Calculated properties

formula, system, theory, remark, result
the aqueous reaction Br2 + GeH2(GeH3)2 → HBr + GeHBr(GeH3)2, "undissociated molecules at 1 mol/L in pure water, no explicit solvent", r2SCAN-D4/SMD//B3LYP-D4, checked against only a few measurements, Gibbs free energy of reaction at 25 °C -189.7 kJ/mol
ScF3(100) at its fivefold site, "reaction Sc* + 3 F* + 3 HBr(g) → Sc vacancy + ScBr3(g) + 3 HF(g) at a top Sc atom (originally bonded to 5 F), 1.62 nm² cell", r2SCAN+rVV10, this method missed its lab check on which materials etch; the vacancy's form may be peculiar to r2SCAN+rVV10, energy of the overall reaction per atom removed 5.70 eV